Calculated properties

## alpha-quartz SiO2, complex of a H interstitial and an As-for-Si substitution, net spin 0 μB at charge 0 and 1 μB at charge -1
HISS results
remark: it has rearranged away from the named sites; one charge is never the lowest (negative U)
generalized coordinate change ΔQ, charge states 0/-1: 8.98 amu^½ Å
peak atomic displacement for the 0/-1 charge-state pair: 1.09 Å

## antiparallel bilayer of CdI2-type PbCl2 on InSe in AbbA AcB stacking, sites lettered from the bottom, anions in capitals, strained to a common lattice
optB86b-vdW results
remark: not checked against measurements; sensitive to the choice of valence shells
sliding energy relative to the AbbA BaC registry: 79.91 meV per unit cell
spacing of the atomic planes bounding the van der Waals gap: 3.680 Å

## OH-terminated amorphous HfO2 (6.7 OH nm⁻²), reaction [C2H5O]* + Ru(EtCp)2 → EtCp* + [C2H5O]Ru(EtCp) (Ru(EtCp)2 = bis(ethylcyclopentadienyl)ruthenium) at a full inhibitor layer of ethanol (bound by EtOH + OH* → C2H5O* + H2O; 5.9 per nm²), less one molecule per cell,, 1.19 nm² cell, gas at 10 Pa
transition-state theory on HSE06-D3(BJ)//r²SCAN+rVV10 results
remark: not checked against measurements; from a constrained structure, not a true saddle; one patch of a glass that a learned potential made; the final products' energy is unknown; with estimated vibrations
log10 of the site-normalised net rate (s⁻¹) at 150 °C, parallel reactions not considered: -59.2
log10 of the site-normalised net rate (s⁻¹) at 250 °C, parallel reactions not considered: -48.3
log10 of the site-normalised net rate (s⁻¹) at 350 °C, parallel reactions not considered: -40.8

## clean Rh(111) single-crystal surface, ordered monolayer of the thiol C4H10S (R-SH → RS* + ½ H2, R = butyl), 4.6 molecules per nm², 2 per cell
BEEF-vdW on rev-vdW-DF2 geometries results
remark: this kind of calculation missed its lab check; such changes were mostly too negative
work function difference (coated minus uncoated): -1.54 eV

## O vacancy in the vicinity of the a-InGaZn4O7/a-HfO2 interface, 5.5 Å into the amorphous HfO2 from interface 2, at a site bonded to 4 Hf, Fermi level at the VBM of amorphous InGaZn4O7, against O2 molecules
r2SCAN results
remark: one site in one model; a nearby site is lower; a lower state of another sort isn't counted; not converged with the cell's size; a lower structure may be missing; not checked against measurements
ΔEf, charge state +2: 0.18 eV

## MoH2Cp2 adsorbed on Mo(110) precovered with 11.4 NH per nm², 1.75 nm² cell
r²SCAN+rVV10//rev-vdW-DF2 results
remark: the same calculation in rev-vdW-DF2 missed its lab check on clean surfaces; it may split as it lands; an adsorbed state may be short-lived; it binds differently on the clean surface
E_ads − E_ads(clean surface), positive if weaker: 2.33 eV

## clean Si(001)-2x1, reaction Si3H8(g) → SiH(SiH3)2* + H* (dissociative adsorption) at neighbouring atoms of two dimers in one row (bare Si and bare Si), 2.36 nm² cell
r²SCAN+rVV10 results
remark: not checked against measurements
adsorption energy before reaction, E(adsorbed) − E(separated): -0.75 eV

## gallium zinc oxide (amorphous, 1 Ga per 1 Zn), O atom (bonded to 2 Ga and 1 Zn; 3.33 Å from the defect) at an O vacancy holding one H (charge +1; as H on metal; the missing O was bonded to 1 Ga and 3 Zn; nearest metals Zn at 1.7 Å, Zn at 1.8 Å, Zn at 2.6 Å, Ga at 3.2 Å and Ga at 3.2 Å)
r2SCAN results
remark: not checked against measurements; a learned potential made the glass; includes a lasting rearrangement of the glass; without the cell's charged background, about 0.2 eV higher per unit of positive charge; with the core hole its sign may differ
initial-state ΔBE(O 1s) vs. the O mean in the defect-free film: 0.34 eV
initial-state O 1s core-level binding energy shift relative to the same atom in the defect-free structure: 0.32 eV

## breaking of the silicon–oxygen bond of SiF3–OB(OH)2, a molecular model of borosilicate glass, by solvent water with the aid of H3PO4, 3 further explicit waters, etchant at 1 mol/L, associative path
ωB97M-V/C-PCM//B3LYP-D4 results
remark: this method missed its lab check; the change with temperature is unreliable
log10 of the per-bond transition state theory rate in s⁻¹ at 80 °C in 1 M etchant: 2.5
log10 of the per-bond transition state theory rate in s⁻¹ at 160 °C in 1 M etchant: 2.4

## β-Si3N4, Pd-for-Si substitution, net spin 3 μB at charge -1 and 2 μB at charge -2
r2SCAN results
remark: the spin is unsure; such energies were too low in their lab check
vertical transition energy for radiative electron capture, initial charge state -1: 2.07 eV
vertical photoionisation energy for electron release from charge state -2: 3.42 eV
Eem^vert (h⁺ capture, initial q = -2): 1.57 eV
vertical photoionization energy for hole emission from charge state -1: 2.91 eV

## pristine α-Al2O3(0001), ordered monolayer of the amine C18H39N (R-NH2 → RNH2*, R = octadecyl), 2.56 molecules per nm², 1 per cell
r²SCAN+rVV10 on rev-vdW-DF2 geometries results
remark: this kind of calculation missed its lab check; such changes were mostly too negative
vacuum level shift ΔE_vac on coating, excluding band bending: -1.70 eV

## monoclinic Ga2O3, Ga vacancy, charge 0, spin 1/2, on the Ga site with 4 O at a mean 1.84 Å, about C1 symmetry, nucleus: O with 1 O at 1.31 Å and 1 Ga at 2.20 Å, with the most spin
r²SCAN on HSE06 geometries results
remark: this charge is never the stable one; in a test radical the isotropic part was over 25% off the all-electron value
a_iso(¹⁷O): -80.2 MHz
¹⁷O dipolar hyperfine coupling T (A∥ = a_iso + 2T): -99.0 MHz

## dissociation of adsorbed SiF2N(CH3)2 into SiFN(CH3)2* and F* on Si-terminated Mo3Si(110)
rev-vdW-DF2 results
transition-state Si–F bond length for the bond being broken: 2.45 Å
TS imaginary mode frequency with a frozen slab (absolute value): 92 1/cm
transition-state net Bader charge of the adsorbate: -0.97 e
ZPE difference between transition state and initial state: -0.04 eV

## CH3NCH adsorbed on Ni(111)
rev-vdW-DF2 results
remark: this method missed its lab check
ΔE_form with CH4, NH3 and H2 gases as the energy reference: 1.85 eV

## surface-bound HN(CH3)2 on silicon-terminated tetragonal WSi2(112)
r²SCAN+rVV10//rev-vdW-DF2 results
remark: the same calculation in rev-vdW-DF2 missed its lab check
chemisorption or physisorption energy (negative if bound): -1.62 eV
ΔE_form with CH4, NH3 and H2 gases as the energy reference: 0.49 eV

## Tb-doped polar orthorhombic HfO2 (Pca2₁) with Tb on 12.5% of cation sites and charge-compensating vacancies on 3.12% of O sites, stress-free, one quasi-random Hf28Tb4O62 cell, single domain, axis 1 the long one and 3 along the polarization as counted from fluorite
r2SCAN results
remark: not checked against measurements
C44: 79 GPa
C55: 61 GPa
C66: 103 GPa

## gaseous WHCl2, name: dichlorohydridotungsten
ωB97X-D3(BJ) results
harm. freq. (mode 1/6, ascending): 85 1/cm
harm. freq. (mode 2/6, ascending): 88 1/cm
harm. freq. (mode 3/6, ascending): 398 1/cm
harm. freq. (mode 4/6, ascending): 409 1/cm
harm. freq. (mode 5/6, ascending): 625 1/cm
harm. freq. (mode 6/6, ascending): 2006 1/cm

## *CH3CH(CH3)C(CH3)CH3 → *CH3C(CH3)C(CH3)CH3 + *H over Ru(0001)
harmonic transition-state theory on r²SCAN+rVV10//rev-vdW-DF2 results
remark: the same calculation in rev-vdW-DF2 missed its lab check on barriers; no saddle, as the path falls straight to the products
log10 of the rate constant of the forward reaction in s⁻¹ at 200 °C: 11.8
log10 of the rate constant of the forward reaction in s⁻¹ at 300 °C: 12.1
log10 of the rate constant of the forward reaction in s⁻¹ at 400 °C: 12.4
lg(k_rev/s⁻¹) at 300 °C, site-normalised, unit coverages: 5.5

## adsorbed cyclo[C(CH2CH3)(SiH3)CHCHCHCH] on the Ru/Si-terminated CsCl-type RuSi(110) surface
detailed balance with unit sticking on r²SCAN+rVV10//rev-vdW-DF2 results
remark: the same calculation in rev-vdW-DF2 missed its lab check on binding energies
log10 k_des (s⁻¹) at 200 °C: -9.0
log10 k_des (s⁻¹) at 300 °C: -3.9
log10 k_des (s⁻¹) at 400 °C: -0.4

## N2O adsorbed on W(110)
detailed balance with unit sticking on rev-vdW-DF2 results
remark: this method missed its lab check on binding energies; some starts fell apart, so it may be short-lived
log10 k_des (s⁻¹) at 200 °C: 8.0
log10 k_des (s⁻¹) at 300 °C: 9.2
log10 k_des (s⁻¹) at 400 °C: 10.0

## gas-phase reaction MoCp(allyl)(CO)2 → Mo(allyl)(CO)2 + Cp
a collision-limit estimate on r²SCAN-D4//PBE0-D3(BJ) results
remark: not checked against measurements; a ground state's spin is unsure
common logarithm of an upper bound on the high-pressure-limit rate constant in s⁻¹ at 200 °C: -28.2
common logarithm of an upper bound on the high-pressure-limit rate constant in s⁻¹ at 300 °C: -19.5
common logarithm of an upper bound on the high-pressure-limit rate constant in s⁻¹ at 400 °C: -13.4

## zinc blende Al0.83Sc0.17N with In on 8.33% of the cation sites, stress-free, one quasi-random Al36Sc8In4N48 cell
r²SCAN+rVV10 results
mean net Bader charge of Al: 2.49 e
mean net Bader charge of Sc: 1.87 e
mean net Bader charge of In: 1.49 e
mean net Bader charge of N: -2.30 e

## wurtzite AlN with Sc on 50% of the cation sites, with the dopants filling adjacent basal planes in turn, stress-free, Al24Sc24N48 cell, uniform polarization reversal through the layered hexagonal structure
HSE06 on r²SCAN+rVV10 geometries results
theoretical energy gap (at the transition state): 4.00 eV

## gaseous FeOF2⁺, quartet, cation of: difluorooxoiron
r²SCAN-D4//ωB97X-D3(BJ) results
remark: a ground state's spin is unsure
ΔE_elec(sextet − quartet): 0.44 eV